Relaxed structures from a DFT study of these cases:
- an O vacancy with 2 N in place of 2 O beside it near the interface of monoclinic HfO2(001) on amorphous SiO2
- an O vacancy near the interface of monoclinic HfO2(001) on amorphous SiO2

They can include metastable forms and reference structures, such as a clean host or a free molecule. Learned potentials proposed many of the starting structures, and made any amorphous part.

A periodic cell (Hf50N2O175Si39, charge -4), relaxed in r2SCAN:
266
Lattice="11.4649 0 0 0.1224 11.5557 0 0 0 26.6217" pbc="T T T"
O 10.534 1.798 0.107
O 0.493 4.148 0.105
O 2.85 8.669 0.097
O 7.904 8.831 0.094
O 3.457 11.326 0.105
O 1.171 6.752 0.196
O 6.059 4.216 0.281
O 2.695 2.285 0.442
O 9.57 5.312 0.546
O 0.546 9.321 0.522
O 7.406 0.268 0.557
Hf 5.657 11.426 0.713
O 5.377 7.035 0.817
Hf 3.452 6.793 1.012
Hf 9.956 9.034 0.991
Hf 7.673 4.499 1.231
Hf 9.117 0.789 1.371
Hf 0.777 2.247 1.422
Hf 4.671 3.197 1.395
Hf 0.076 5.6 1.598
Hf 2.39 10.115 1.585
O 1.151 0.289 1.745
O 8.162 2.678 1.733
O 3.559 4.892 1.743
Hf 6.783 7.995 1.694
O 5.855 9.754 1.898
O 10.598 7.391 1.994
O 5.421 1.455 2.348
O 10.088 10.674 2.373
O 7.7 6.169 2.462
O 0.89 3.945 2.583
O 3.304 8.385 2.57
O 10.467 1.77 2.651
O 8.573 8.674 2.723
O 6.227 4.033 2.808
O 1.708 6.36 2.782
O 3.852 10.987 2.788
O 8.059 0.538 3.243
O 3.468 2.853 3.223
O 10.303 5.157 3.251
O 1.248 9.775 3.283
O 5.881 7.611 3.519
Hf 0.221 0.174 3.607
Hf 7.135 2.301 3.659
Hf 2.575 4.657 3.712
Hf 9.485 6.981 3.716
Hf 4.835 9.383 3.773
Hf 3.948 1.07 4.062
Hf 10.913 3.277 4.1
Hf 1.757 7.998 4.129
Hf 8.666 10.329 4.092
Hf 6.298 5.698 4.174
O 2.002 0.668 4.538
O 8.828 3.045 4.466
O 4.301 5.422 4.465
O 11.214 7.608 4.55
O 6.647 10.05 4.471
O 5.858 1.341 5.034
O 1.36 3.633 5.137
O 8.203 5.955 5.104
O 10.53 10.602 5.051
O 3.636 8.28 5.164
O 11.153 1.504 5.343
O 6.58 3.813 5.359
O 2.038 6.1 5.407
O 8.939 8.411 5.373
O 4.386 10.742 5.378
O 3.602 2.07 5.932
O 10.51 4.367 5.938
O 1.357 8.998 5.948
O 8.265 11.335 5.919
O 5.939 6.61 6.048
Hf 1.599 1.733 6.3
Hf 8.496 4.058 6.295
Hf 10.838 8.663 6.337
Hf 6.274 10.993 6.319
Hf 3.905 6.378 6.375
Hf 9.905 0.427 6.698
Hf 5.326 2.773 6.719
Hf 0.754 5.057 6.776
Hf 7.691 7.366 6.778
Hf 3.103 9.689 6.773
O 8.952 2.244 7.098
O 4.351 4.553 7.133
O 6.709 9.149 7.092
O 2.159 11.469 7.119
O 11.302 6.87 7.198
O 6.213 1.082 7.672
O 1.652 3.363 7.739
O 8.572 5.671 7.729
O 10.89 10.298 7.665
O 3.997 7.973 7.762
O 0.097 1.304 7.934
O 7.01 3.655 7.936
O 2.438 5.935 8.04
O 9.35 8.22 8.028
O 4.784 10.548 7.964
O 8.825 0.103 8.513
O 2.013 9.311 8.54
O 4.283 2.462 8.561
O 11.143 4.721 8.619
O 6.641 7.056 8.645
Hf 7.891 1.896 8.886
Hf 5.663 8.84 8.935
Hf 1.07 11.132 8.929
Hf 3.304 4.218 8.982
Hf 10.236 6.548 9.035
Hf 4.681 0.659 9.394
Hf 0.175 2.881 9.372
Hf 7.072 5.221 9.369
Hf 9.393 9.872 9.384
Hf 2.496 7.565 9.456
O 2.688 0.251 9.727
O 7.405 9.498 9.715
O 9.63 2.491 9.804
O 5.071 4.947 9.833
O 0.531 7.104 9.902
O 11.281 10.065 10.245
O 6.653 0.848 10.277
O 2.03 3.161 10.327
O 8.902 5.508 10.347
O 7.276 3.377 10.448
O 4.434 7.736 10.384
O 0.386 0.988 10.514
O 5.157 10.236 10.525
O 2.817 5.59 10.65
O 9.705 7.919 10.742
O 4.367 1.598 11.148
O 2.114 8.815 11.132
O 8.956 10.943 11.121
O 11.272 3.869 11.257
Hf 9.205 3.735 11.45
O 6.708 6.143 11.527
Hf 2.222 1.192 11.618
Hf 4.73 5.918 11.625
Hf 7.06 10.42 11.607
Hf 0.126 8.255 11.707
Hf 6.352 2.162 11.89
Hf 3.871 9.469 11.905
Hf 10.757 11.493 11.994
Hf 1.584 4.56 12.05
Hf 8.444 7.024 12.331
O 7.551 8.738 12.399
O 3.073 11.134 12.364
O 5.165 3.844 12.548
O 1.47 6.852 12.581
N 8.175 2.633 12.759
O 2.636 2.908 12.846
O 10.973 9.756 12.79
O 7.09 0.439 13.009
O 9.316 5.029 13.018
O 4.033 7.693 12.991
N 0.683 0.773 13.128
O 5.433 10.339 13.137
O 10.512 7.095 13.213
O 3.316 5.384 13.278
Si 4.11 3.043 13.514
Si 8.572 1.206 13.598
O 4.899 1.565 13.649
Si 2.74 6.877 13.572
O 0.45 4.757 13.655
Si 10.566 5.581 13.903
Si 5.287 11.544 14.218
O 1.638 9.894 14.301
O 8.079 6.915 14.359
Si 0.887 11.405 14.496
O 3.953 3.493 15.029
O 2.344 7.427 15.054
O 3.986 11.086 15.067
O 10.898 11.045 15.208
O 8.257 1.54 15.262
O 6.166 0.123 15.482
O 10.364 5.34 15.516
Si 1.662 8.831 15.519
O 9.025 9.107 15.513
Si 8.265 7.676 15.733
O 1.6 0.456 15.798
O 0.128 8.619 15.984
Si 10.413 9.748 16.016
Si 6.967 1.313 16.202
Si 2.982 11.127 16.297
O 6.054 2.68 16.422
O 6.815 7.888 16.415
Si 4.669 3.527 16.451
O 2.523 9.596 16.683
O 4.823 5.111 16.779
Si 10.252 5.833 17.038
O 9.062 6.918 16.977
O 3.578 2.94 17.491
O 0.184 6.499 17.526
O 3.489 0.28 17.614
O 4.611 7.668 17.648
O 10.193 10.183 17.553
O 7.242 0.77 17.727
Si 6.113 8.303 17.783
Si 4.232 6.107 17.91
O 6.322 9.886 17.927
O 2.649 5.969 18.129
O 9.997 4.691 18.22
Si 3.119 1.67 18.354
O 1.535 1.707 18.67
Si 1.213 6.347 18.746
Si 7.045 11.089 18.732
Si 10.059 10.556 19.089
O 6.676 7.662 19.184
O 4.987 5.629 19.26
O 10.762 0.357 19.389
O 8.47 10.691 19.43
O 1.313 7.709 19.597
O 3.979 1.758 19.711
Si 10.704 4.374 19.674
O 0.651 5.175 19.716
Si 0.401 1.456 19.801
O 11.023 2.82 19.948
O 5.958 11.404 19.89
O 10.746 9.391 19.993
Si 6.144 6.412 20.058
O 7.385 5.434 20.334
O 1.838 10.109 20.436
Si 0.743 8.902 20.503
Si 4.823 0.804 20.694
O 9.791 4.833 20.939
O 1.184 0.991 21.164
O 5.832 1.729 21.536
O 5.452 6.824 21.474
O 3.802 11.547 21.547
Si 8.326 5.01 21.578
Si 2.198 11.232 21.57
O 5.2 4.207 21.977
O 0.596 8.45 22.054
O 7.731 3.602 22.178
Si 6.221 3.02 22.407
Si 5.005 5.709 22.572
O 8.287 6.206 22.692
O 1.71 10.604 22.994
O 3.518 5.864 23.108
Si 0.729 9.341 23.41
O 5.992 5.829 23.84
O 6.024 2.504 23.927
O 10.738 9.834 23.872
Si 7.373 6.623 23.999
O 7.081 8.183 24.236
O 10.107 0.723 24.331
O 1.645 4.804 24.387
O 11.366 2.933 24.463
O 8.251 10.41 24.466
O 3.519 1.406 24.584
Si 3.176 5.223 24.584
O 1.306 8.437 24.606
O 10.614 5.415 24.761
Si 9.78 10.781 24.773
Si 4.752 2.442 24.921
O 4.065 3.893 24.865
Si 0.313 4.352 25.126
Si 11.152 1.548 25.241
O 8.1 6.032 25.312
Si 7.239 9.433 25.301
O 1.132 0.811 25.5
O 3.475 6.25 25.726
O 5.899 10.202 25.7
Si 9.649 6.202 25.793
Si 2.694 1.045 25.958
O 10.12 7.709 25.979
Si 1.351 8.243 26.215
O 5.187 1.869 26.379
O 9.95 10.741 26.379

A periodic cell (Hf50N2O175Si39, charge -3, net moment 1 μB), relaxed in r2SCAN:
266
Lattice="11.4649 0 0 0.1224 11.5557 0 0 0 26.6217" pbc="T T T"
O 10.527 1.805 0.111
O 0.513 4.14 0.095
O 2.857 8.662 0.093
O 7.911 8.833 0.098
O 3.462 11.318 0.102
O 1.172 6.748 0.204
O 6.09 4.201 0.282
O 2.73 2.282 0.441
O 9.595 5.308 0.543
O 0.556 9.316 0.522
O 7.437 0.261 0.601
Hf 5.673 11.423 0.701
O 5.392 7.027 0.807
Hf 3.471 6.789 0.994
Hf 9.962 9.033 0.985
Hf 7.699 4.507 1.234
Hf 0.803 2.251 1.327
Hf 9.129 0.809 1.397
Hf 4.69 3.201 1.389
Hf 0.09 5.599 1.601
Hf 2.39 10.11 1.573
O 3.558 4.888 1.734
Hf 6.785 8.001 1.689
O 1.157 0.289 1.763
O 8.226 2.696 1.763
O 5.837 9.751 1.889
O 10.597 7.381 1.996
O 5.437 1.457 2.354
O 10.098 10.689 2.381
O 7.707 6.177 2.458
O 0.87 3.878 2.584
O 3.285 8.376 2.573
O 10.615 1.76 2.708
O 8.577 8.686 2.72
O 6.24 4.034 2.804
O 1.689 6.327 2.796
O 3.838 10.984 2.792
O 3.48 2.855 3.216
O 10.296 5.153 3.249
O 8.096 0.569 3.272
O 1.229 9.757 3.281
O 5.88 7.614 3.514
Hf 0.208 0.084 3.631
Hf 7.122 2.311 3.675
Hf 2.577 4.644 3.71
Hf 9.472 6.996 3.719
Hf 4.822 9.38 3.772
Hf 3.948 1.07 4.052
Hf 10.858 3.342 4.143
Hf 1.753 7.972 4.141
Hf 8.649 10.33 4.101
Hf 6.291 5.703 4.174
O 1.954 0.737 4.468
O 8.823 3.071 4.471
O 4.293 5.419 4.456
O 6.633 10.066 4.458
O 11.206 7.594 4.554
O 5.85 1.34 5.035
O 10.533 10.593 5.041
O 1.313 3.642 5.118
O 8.196 5.958 5.103
O 3.631 8.278 5.164
O 11.146 1.502 5.323
O 6.57 3.808 5.358
O 2.036 6.096 5.409
O 8.931 8.416 5.367
O 4.363 10.749 5.367
O 3.582 2.066 5.914
O 10.484 4.385 5.948
O 1.347 8.99 5.94
O 8.261 11.314 5.93
O 5.931 6.601 6.045
Hf 1.58 1.737 6.305
Hf 8.461 4.071 6.324
Hf 10.829 8.655 6.347
Hf 6.256 10.993 6.324
Hf 3.9 6.374 6.383
Hf 9.89 0.438 6.712
Hf 5.306 2.769 6.726
Hf 0.749 5.067 6.796
Hf 7.678 7.371 6.785
Hf 3.092 9.685 6.777
O 8.931 2.247 7.089
O 4.337 4.548 7.126
O 6.688 9.146 7.077
O 2.127 11.462 7.078
O 11.299 6.874 7.207
O 6.201 1.078 7.669
O 1.639 3.359 7.726
O 8.557 5.671 7.734
O 10.872 10.298 7.655
O 3.983 7.966 7.76
O 0.081 1.307 7.925
O 6.989 3.657 7.939
O 2.424 5.927 8.041
O 9.339 8.219 8.022
O 4.767 10.546 7.952
O 8.823 0.113 8.518
O 2.004 9.315 8.537
O 4.269 2.462 8.552
O 11.135 4.724 8.618
O 6.632 7.061 8.641
Hf 7.874 1.9 8.898
Hf 5.647 8.84 8.938
Hf 1.052 11.132 8.928
Hf 3.295 4.218 8.991
Hf 10.223 6.552 9.049
Hf 4.664 0.658 9.4
Hf 0.161 2.882 9.378
Hf 7.056 5.229 9.389
Hf 9.382 9.872 9.392
Hf 2.485 7.564 9.467
O 2.667 0.27 9.697
O 7.39 9.508 9.7
O 9.615 2.504 9.79
O 5.056 4.948 9.829
O 0.521 7.096 9.906
O 11.273 10.067 10.239
O 6.643 0.852 10.281
O 2.018 3.168 10.321
O 8.898 5.511 10.351
O 4.427 7.743 10.379
O 0.366 0.991 10.51
O 7.265 3.382 10.451
O 5.14 10.241 10.515
O 2.811 5.596 10.656
O 9.694 7.928 10.734
O 4.351 1.603 11.138
O 2.105 8.8 11.132
O 8.942 10.94 11.123
O 11.26 3.863 11.254
Hf 9.196 3.733 11.454
O 6.698 6.134 11.511
Hf 2.204 1.197 11.616
Hf 4.718 5.912 11.638
Hf 7.043 10.418 11.603
Hf 0.118 8.246 11.715
Hf 6.339 2.163 11.899
Hf 3.868 9.461 11.906
Hf 10.745 11.488 12.009
Hf 1.572 4.562 12.06
Hf 8.431 7.021 12.338
O 3.05 11.125 12.322
O 7.52 8.728 12.377
O 5.155 3.858 12.542
O 1.461 6.845 12.595
N 8.176 2.602 12.745
O 2.631 2.909 12.842
O 10.961 9.747 12.788
O 7.056 0.426 13.031
O 9.291 5.015 13.027
O 4.03 7.673 12.981
N 0.676 0.772 13.125
O 5.416 10.337 13.126
O 10.498 7.077 13.195
O 3.302 5.374 13.288
Si 4.102 3.056 13.519
Si 8.56 1.188 13.613
O 4.916 1.588 13.631
Si 2.734 6.871 13.583
O 0.428 4.743 13.65
Si 10.547 5.568 13.907
Si 5.196 0.006 14.201
O 1.642 9.898 14.293
O 8.077 6.922 14.356
Si 0.89 11.408 14.5
O 3.945 3.485 15.038
O 3.983 11.148 15.025
O 2.353 7.436 15.058
O 10.899 11.046 15.202
O 8.25 1.542 15.265
O 6.168 0.121 15.492
O 10.354 5.336 15.516
Si 1.684 8.848 15.524
O 9.049 9.096 15.505
Si 8.272 7.678 15.736
O 1.598 0.462 15.798
O 0.157 8.641 16.01
Si 10.424 9.753 16.024
Si 6.964 1.314 16.215
Si 3.006 11.155 16.278
O 6.052 2.682 16.424
O 6.823 7.899 16.411
Si 4.67 3.535 16.458
O 2.572 9.616 16.662
O 4.83 5.121 16.768
Si 10.254 5.829 17.042
O 9.063 6.914 16.977
O 3.584 2.963 17.511
O 0.191 6.492 17.517
O 3.515 0.306 17.594
O 4.622 7.674 17.649
O 10.182 10.197 17.553
O 7.243 0.775 17.738
Si 6.123 8.307 17.783
Si 4.242 6.112 17.906
O 6.336 9.889 17.929
O 2.659 5.975 18.123
O 10.002 4.688 18.224
Si 3.132 1.68 18.359
O 1.548 1.701 18.677
Si 1.221 6.347 18.737
Si 7.052 11.09 18.741
Si 10.062 10.562 19.093
O 6.691 7.661 19.181
O 4.999 5.628 19.254
O 10.772 0.359 19.393
O 8.476 10.699 19.443
O 1.316 7.711 19.589
O 3.989 1.754 19.718
Si 10.717 4.373 19.674
O 0.663 5.176 19.711
Si 0.412 1.455 19.805
O 5.96 11.393 19.898
O 11.038 2.821 19.954
O 10.752 9.393 19.99
Si 6.158 6.41 20.051
O 7.398 5.431 20.334
O 1.846 10.106 20.443
Si 0.747 8.902 20.497
Si 4.829 0.797 20.699
O 9.809 4.835 20.942
O 1.19 0.988 21.173
O 5.843 1.716 21.546
O 5.47 6.818 21.473
Si 8.342 5.006 21.573
Si 2.204 11.23 21.573
O 3.808 11.546 21.558
O 5.217 4.198 21.98
O 0.599 8.447 22.05
O 7.75 3.596 22.176
Si 6.242 3.011 22.401
Si 5.023 5.702 22.565
O 8.3 6.196 22.698
O 1.716 10.602 23.003
O 3.534 5.848 23.105
Si 0.74 9.333 23.404
O 6 5.825 23.846
O 6.049 2.505 23.929
O 10.753 9.824 23.889
Si 7.383 6.613 23.997
O 7.091 8.175 24.242
O 10.117 0.715 24.332
O 1.667 4.773 24.379
O 11.34 2.944 24.46
O 8.265 10.406 24.472
O 3.54 1.403 24.579
Si 3.195 5.21 24.576
O 1.312 8.423 24.603
O 10.643 5.438 24.762
Si 9.794 10.772 24.779
Si 4.779 2.437 24.916
O 4.085 3.887 24.891
Si 0.324 4.356 25.111
Si 11.142 1.558 25.234
O 8.113 6.03 25.318
Si 7.253 9.426 25.295
O 1.136 0.858 25.542
O 3.471 6.244 25.72
O 5.922 10.212 25.702
Si 9.661 6.206 25.791
Si 2.722 1.043 25.949
O 10.126 7.715 25.987
Si 1.356 8.235 26.209
O 5.207 1.855 26.378
O 9.96 10.745 26.389

A periodic cell (Hf50N2O175Si39, charge -2), relaxed in r2SCAN:
266
Lattice="11.4649 0 0 0.1224 11.5557 0 0 0 26.6217" pbc="T T T"
O 10.481 1.837 0.093
O 0.519 4.091 0.051
O 2.858 8.659 0.093
O 7.917 8.846 0.107
O 3.439 11.329 0.086
O 1.153 6.742 0.201
O 6.128 4.182 0.286
O 2.754 2.305 0.504
O 9.631 5.304 0.527
O 0.565 9.32 0.519
O 7.437 0.254 0.617
Hf 5.658 11.416 0.703
O 5.424 7.028 0.762
Hf 3.513 6.794 0.971
Hf 9.969 9.033 0.985
Hf 0.759 2.243 1.23
Hf 7.732 4.506 1.234
Hf 9.101 0.805 1.41
Hf 4.71 3.21 1.397
Hf 0.114 5.596 1.596
Hf 2.387 10.111 1.564
O 3.582 4.905 1.735
Hf 6.796 8.001 1.686
O 1.172 0.328 1.768
O 8.285 2.701 1.783
O 5.83 9.743 1.881
O 10.606 7.367 1.989
O 5.454 1.452 2.356
O 7.724 6.179 2.446
O 10.109 10.703 2.387
O 0.893 3.782 2.543
O 3.269 8.367 2.566
O 10.789 1.76 2.729
O 8.59 8.687 2.717
O 6.269 4.032 2.802
O 1.665 6.289 2.812
O 3.84 10.982 2.773
O 3.533 2.873 3.234
O 10.318 5.139 3.232
O 8.127 0.582 3.284
O 1.229 9.756 3.275
O 5.873 7.604 3.497
Hf 0.185 0.021 3.666
Hf 7.115 2.314 3.696
Hf 2.593 4.634 3.715
Hf 9.473 6.994 3.719
Hf 4.814 9.372 3.767
Hf 3.947 1.068 4.047
Hf 8.632 10.319 4.117
Hf 10.839 3.367 4.168
Hf 6.293 5.702 4.177
Hf 1.752 7.95 4.152
O 1.91 0.804 4.398
O 6.622 10.065 4.446
O 8.83 3.071 4.473
O 4.295 5.418 4.452
O 11.204 7.585 4.552
O 5.845 1.335 5.033
O 10.526 10.571 5.044
O 1.294 3.654 5.101
O 8.2 5.952 5.094
O 3.628 8.276 5.159
O 11.124 1.488 5.322
O 4.345 10.754 5.346
O 6.571 3.797 5.355
O 2.041 6.097 5.409
O 8.927 8.412 5.358
O 3.567 2.045 5.908
O 1.339 8.982 5.928
O 8.251 11.3 5.933
O 10.475 4.389 5.955
O 5.932 6.593 6.038
Hf 1.561 1.738 6.306
Hf 8.446 4.071 6.344
Hf 6.238 10.99 6.329
Hf 3.9 6.37 6.391
Hf 10.821 8.646 6.358
Hf 9.873 0.438 6.733
Hf 5.292 2.763 6.735
Hf 0.748 5.072 6.812
Hf 7.673 7.37 6.793
Hf 3.082 9.681 6.779
O 2.097 11.455 7.039
O 8.915 2.243 7.088
O 4.327 4.541 7.117
O 6.676 9.142 7.065
O 11.299 6.874 7.21
O 6.192 1.069 7.668
O 1.63 3.35 7.713
O 8.549 5.666 7.735
O 10.86 10.291 7.654
O 3.974 7.96 7.755
O 0.068 1.303 7.922
O 6.975 3.654 7.941
O 4.752 10.542 7.935
O 2.418 5.918 8.04
O 9.33 8.213 8.017
O 8.817 0.113 8.526
O 4.263 2.461 8.547
O 1.997 9.316 8.531
O 11.133 4.724 8.616
O 6.625 7.061 8.634
Hf 7.86 1.899 8.911
Hf 5.634 8.837 8.937
Hf 1.037 11.13 8.93
Hf 3.289 4.215 9.001
Hf 10.214 6.55 9.059
Hf 4.649 0.655 9.406
Hf 0.15 2.879 9.383
Hf 7.045 5.231 9.404
Hf 9.374 9.864 9.406
Hf 2.476 7.561 9.476
O 2.65 0.286 9.669
O 7.377 9.509 9.691
O 9.603 2.513 9.777
O 5.045 4.948 9.823
O 0.512 7.087 9.909
O 11.267 10.069 10.242
O 6.634 0.852 10.289
O 2.01 3.171 10.317
O 8.896 5.51 10.354
O 4.421 7.746 10.372
O 0.348 0.991 10.509
O 7.255 3.384 10.456
O 5.125 10.242 10.502
O 2.805 5.598 10.659
O 9.685 7.933 10.726
O 4.338 1.603 11.132
O 2.096 8.782 11.131
O 8.928 10.937 11.129
O 11.25 3.856 11.252
Hf 9.19 3.725 11.46
O 6.691 6.126 11.499
Hf 2.186 1.2 11.616
Hf 4.707 5.905 11.648
Hf 7.027 10.412 11.599
Hf 0.112 8.235 11.722
Hf 6.327 2.165 11.908
Hf 3.865 9.453 11.906
Hf 10.731 11.479 12.028
Hf 1.562 4.56 12.071
Hf 8.42 7.016 12.346
O 3.027 11.114 12.28
O 7.501 8.718 12.36
O 5.146 3.87 12.537
O 1.452 6.834 12.608
N 8.184 2.555 12.726
O 2.628 2.908 12.841
O 10.951 9.733 12.792
O 9.265 4.995 13.039
O 4.027 7.653 12.969
O 7.008 0.41 13.07
N 0.67 0.771 13.123
O 5.403 10.327 13.109
O 10.484 7.053 13.176
O 3.29 5.362 13.296
Si 4.097 3.068 13.526
Si 8.546 1.161 13.64
O 4.934 1.614 13.619
O 0.407 4.725 13.647
Si 2.731 6.864 13.591
Si 10.527 5.552 13.91
Si 5.252 0.021 14.176
O 1.651 9.901 14.283
O 8.078 6.932 14.355
Si 0.902 11.412 14.504
O 3.94 3.484 15.047
O 4.003 11.196 14.977
O 2.365 7.443 15.06
O 10.913 11.05 15.205
O 8.239 1.551 15.276
O 6.174 0.115 15.509
O 10.346 5.334 15.518
Si 1.713 8.864 15.527
O 9.082 9.087 15.501
Si 8.282 7.684 15.741
O 1.619 0.469 15.788
O 0.194 8.665 16.04
Si 10.445 9.759 16.037
Si 6.958 1.314 16.236
Si 3.049 11.18 16.246
O 6.044 2.679 16.435
O 6.832 7.919 16.407
Si 4.667 3.54 16.469
O 2.631 9.636 16.635
O 4.837 5.127 16.768
Si 10.253 5.826 17.047
O 9.062 6.91 16.98
O 3.581 2.983 17.529
O 0.191 6.491 17.512
O 3.553 0.331 17.565
O 4.631 7.676 17.648
O 10.178 10.21 17.558
O 7.242 0.781 17.759
Si 6.131 8.312 17.783
Si 4.246 6.117 17.906
O 6.339 9.893 17.938
O 2.662 5.983 18.117
O 10.005 4.686 18.228
Si 3.143 1.68 18.357
O 1.559 1.674 18.679
Si 1.225 6.352 18.732
Si 7.053 11.09 18.756
Si 10.062 10.567 19.101
O 6.703 7.657 19.176
O 5 5.633 19.258
O 10.772 0.361 19.408
O 8.478 10.699 19.456
O 1.322 7.718 19.582
O 3.994 1.743 19.722
Si 10.728 4.375 19.675
O 0.668 5.186 19.712
Si 0.42 1.453 19.808
O 5.962 11.381 19.918
O 11.058 2.825 19.954
Si 6.167 6.41 20.046
O 10.756 9.395 19.993
O 7.402 5.426 20.335
Si 0.752 8.903 20.493
O 1.851 10.108 20.457
Si 4.83 0.791 20.708
O 9.819 4.832 20.947
O 1.191 0.993 21.185
O 5.485 6.818 21.475
O 5.844 1.712 21.556
Si 8.35 5.002 21.57
Si 2.205 11.235 21.582
O 3.808 11.55 21.58
O 5.226 4.195 21.991
O 0.604 8.445 22.05
O 7.76 3.593 22.181
Si 6.253 3.008 22.399
Si 5.036 5.704 22.561
O 8.306 6.19 22.701
O 1.706 10.611 23.019
O 3.542 5.843 23.101
Si 0.744 9.326 23.4
O 6.062 2.503 23.934
O 6 5.832 23.855
O 10.757 9.804 23.909
Si 7.39 6.61 23.995
O 10.124 0.695 24.314
O 7.101 8.172 24.253
O 11.237 2.983 24.413
O 1.689 4.705 24.354
O 8.267 10.411 24.485
O 3.524 1.445 24.589
Si 3.202 5.2 24.562
O 1.319 8.414 24.602
O 10.687 5.498 24.754
Si 9.8 10.756 24.784
Si 4.795 2.451 24.917
O 4.117 3.906 24.926
Si 0.319 4.364 25.067
Si 11.085 1.605 25.199
O 8.129 6.029 25.319
Si 7.255 9.424 25.297
O 1.117 1.05 25.646
O 3.432 6.248 25.708
O 5.925 10.215 25.71
Si 9.675 6.223 25.784
Si 2.745 1.097 25.976
O 10.122 7.736 25.992
Si 1.359 8.229 26.203
O 5.199 1.847 26.382
O 9.967 10.759 26.398
